H:Si(100)-2×1 with both atoms of every dimer singly terminated, reaction Si-H* + MgCp2 → Si-C5H5* + MgH(C5H5) (ligand's swap with surface hydrogen), cell area 1.18 nm²
functional: r²SCAN+rVV10
remark: not checked against measurements
activation barrier (from the adsorbed state): 1.65 eV
transition-state energy (relative to the separated reactants): 1.14 eV
reverse barrier (from the adsorbed products): 0.23 eV
overall barrier (largest rise from any state to a later one, desorption included): 1.75 eV

clean gold (111) surface, reaction Ti(NMe2)4 → Ti(NMe2)3* + NMe2* (dissociative adsorption), 1.16 nm² supercell
functional: RPBE//r²SCAN+rVV10
remark: r2SCAN+rVV10 missed its lab check on barriers; a lower path may exist
activation barrier (from the adsorbed state): 0.76 eV
transition-state energy (relative to the separated reactants): 2.45 eV
reverse barrier: 0.21 eV
overall barrier (largest rise from any state to a later one): 2.45 eV

α-AlF3(01-12) with one added AlF3 unit, ligand transfer F* + Al(NMe2)3 → NMe2* + AlF(NMe2)2, which hands NMe2 to the added Al atom (originally bonded to 5 F), 1.92 nm² cell
functional: ωB97M-V//r²SCAN+rVV10
remark: r2SCAN+rVV10 missed its lab check on barriers; a lower path may exist; no saddle was found; the barrier may be largely the molecule's release from another site; the product has a lower form
activation barrier (from the adsorbed state): 2.88 eV

GaAs(110) with Ga-OH and As-H surface groups, one on each top Ga and As atom, reaction O-H* + Hf(NMe2)4 → O-Hf(NMe2)3* + HNMe2 (first ligand exchange), 1.35 nm² supercell
functional: RPBE//r²SCAN+rVV10
remark: r2SCAN+rVV10 missed its lab check on barriers; a barrierless path may exist; a lower path may exist; a more strongly bound state lies off this path
activation barrier (from the adsorbed state): 0.04 eV

hydroxylated bixbyite In2O3(111), with 3.4 bridging OH per nm², reaction O-H* + O-In(NMe2)2* → (O)2In(NMe2)* + HNMe2 (later ligand exchange; following O-H* + In(NMe2)3 → O-In(NMe2)2* + HNMe2; the grafted In is bonded to two O of the surface), 1.78 nm² cell
functional: r²SCAN+rVV10
remark: this method missed its lab check on barriers
activation barrier: 0.06 eV
reverse barrier (from the adsorbed products): 0.06 eV

β-Si3N4(0001) terminated with 6.0 NH2 and 6.0 NH groups per nm², reaction Al-N-H* + AlMe3 → Al-N-AlMe2* + CH4 (next cycle's ligand exchange; following N-H* + AlMe3 → N-AlMe2* + CH4 and then N-AlMe2* + NH3 → N-AlMe(NH2)* + CH4 and then N-AlMe(NH2)* + NH3 → N-Al(NH2)2* + CH4; the grafted Al is bonded to one N and two NH2 of the surface), cell area 1.50 nm²
functional: RPBE//r²SCAN+rVV10
remark: r2SCAN+rVV10 missed its lab check on barriers; other bonds change too
activation barrier (from the adsorbed state): 1.35 eV
transition-state energy (relative to the separated reactants): 0.50 eV
reverse barrier (from the adsorbed products): 1.89 eV

anatase TiO2(001) ALD starting surface with 4.7 terminal hydroxyls (OH) per nm², reaction O-TiF3* + H2O → O-TiF2(OH)* + HF (co-reactant's ligand exchange; following O-H* + TiF4 → O-TiF3* + HF; the grafted Ti is bonded to one O and one OH of the surface), 1.28 nm² supercell
functional: r²SCAN+rVV10
remark: this method missed its lab check on barriers
activation barrier (from the adsorbed state): 0.81 eV
transition-state energy (relative to the separated reactants): 0.05 eV
reverse barrier (from the adsorbed products): 0.03 eV
overall barrier (largest rise from any state to a later one, desorption included): 1.23 eV

Si0.5Ge0.5(100)-(2×1), with one H on each dimer atom, etch step (*Ge)GeH3 → *GeH + GeH2(g) (GeH2 leaving; once the site has reacted with 2 H2), 1.22 nm² cell
functional: HSE06-D3(BJ)//r²SCAN+rVV10 with a CCSD(T) cluster correction
remark: r2SCAN+rVV10 missed its lab check on barriers; a lower path may exist; one random arrangement of the alloy; the products lie above the transition state; the saddle covers only part of the step
activation barrier: 1.62 eV
overall barrier (largest rise from any state to a later one, desorption included): 2.12 eV

Ge(111) surface with each topmost Ge atom bonded to one H atom, etch step (*Ge)GeH3 → *GeH + GeH2(g) (GeH2 leaving), cell area 1.25 nm²
functional: HSE06-D3(BJ)//r²SCAN+rVV10
remark: r2SCAN+rVV10 missed its lab check on barriers; a lower path may exist; the products lie above the transition state; the saddle covers only part of the step
activation barrier: 1.64 eV
overall barrier (largest rise from any state to a later one, desorption included): 2.47 eV

otherwise clean InN(10-10), reaction OH* → O* + H* (decomposition of an adsorbed fragment; the group's H moves to a surface N atom that is three or more bonds from its site, and its O atom bonds to a surface In atom that is two bonds from its site) at two bonded surface atoms (In-OH and N-H), 1.61 nm² cell
functional: rev-vdW-DF2//r²SCAN+rVV10
remark: r2SCAN+rVV10 missed its lab check on barriers
activation barrier: 0.88 eV
reverse barrier: 0.68 eV

α-cristobalite SiO2(101) surface with 4.9 single silanols/nm², etch step (*O)3SiF + HF(g) → (*O)2SiF2 + *OH (HF breaking the Si-O back bond; biaxially strained by -2%), cell area 1.57 nm²
functional: r²SCAN+rVV10
remark: this method missed its lab check on barriers; a lower path may exist
activation barrier (from the adsorbed state): 1.63 eV
transition-state energy (relative to the separated reactants): 0.94 eV
reverse barrier: 0.84 eV

InAs(001)-β2(2×4), clean, reaction H2S(g) → SH* + H* (dissociative adsorption) at the two atoms of one dimer (bare As and bare As), for a top dimer in a 2.96 nm² periodic cell
functional: HSE06-D3(BJ)//r²SCAN+rVV10
remark: r2SCAN+rVV10 missed its lab check on barriers; the saddle may be that of another motion
activation barrier (from an intermediate): 1.53 eV
transition-state energy (relative to the separated reactants): 0.57 eV
reverse barrier (from an intermediate): 0.95 eV

hydroxylated monoclinic HfO2(-111), with 2.3 terminal OH and 2.3 bridging OH per nm², reaction O-ZnEt* + H2O → O-Zn(OH)* + C2H6 (co-reactant's ligand exchange; following O-H* + ZnEt2 → O-ZnEt* + C2H6; the grafted Zn is bonded to one O and one OH of the surface), 1.31 nm² cell
functional: rev-vdW-DF2//r²SCAN+rVV10
remark: r2SCAN+rVV10 missed its lab check on barriers; a higher saddle may lie on the way
activation barrier (from the adsorbed state): 1.01 eV
transition-state energy (relative to the separated reactants): -0.18 eV
reverse barrier (from the adsorbed products): 1.17 eV

wurtzite ZnO(10-10), hydroxylated with 3.0 nm⁻² terminal OH, 3.0 nm⁻² bridging OH and 3.0 nm⁻² H2O, reaction O-H* + ZrCp(NMe2)3 → O-Zr(C5H5)(NMe2)2* + HNMe2 (first ligand exchange), 1.34 nm² supercell
functional: rev-vdW-DF2//r²SCAN+rVV10
remark: r2SCAN+rVV10 missed its lab check on barriers; a higher saddle may lie on the way; the saddle covers only a later part of the step; the saddle may be that of another motion
activation barrier (from the start of the path): 0.42 eV
transition-state energy (relative to the separated reactants): -0.78 eV
overall barrier (largest rise from any state to a later one, desorption included): 0.42 eV

(110) face of GaP, otherwise bare, reaction PH3(g) + CH3* → PH2* + CH4(g) (exchange with a surface group; the molecule's H atom bonds to the surface group's C atom, and the rest of the molecule stays on the surface) at a surface Ga atom, H adsorbed on a neighboring P atom, simulation cell of 1.25 nm²
functional: rev-vdW-DF2//r²SCAN+rVV10
remark: not checked against measurements
activation barrier (from the adsorbed state): 1.10 eV
transition-state energy (relative to the separated reactants): 0.28 eV
reverse barrier (from the adsorbed products): 1.17 eV

GaN(0001), with three F for every four top Ga atoms, ligand transfer F* + Hhfac → hfac* + HF, which hands hfac to a top Ga atom (originally bonded to 3 N and 3 F), 1.40 nm² cell
functional: rev-vdW-DF2//r²SCAN+rVV10
remark: r2SCAN+rVV10 missed its lab check on barriers; a higher saddle may lie on the way; other bonds change too; the polar slab has an unscreened field
activation barrier (from the adsorbed state): 0.36 eV
reverse barrier (from the adsorbed products): 1.03 eV
overall barrier (largest rise from any state to a later one, desorption included): 1.20 eV